{"compound": "the gas-phase dissociative electron attachment e⁻ + MoH6 → MoH5⁻ + H", "method": "CCSD(T)//ωB97X-D3(BJ)", "remark": "not checked against measurements", "thermochemical reaction threshold ΔE(0 K) [eV]": 1.07}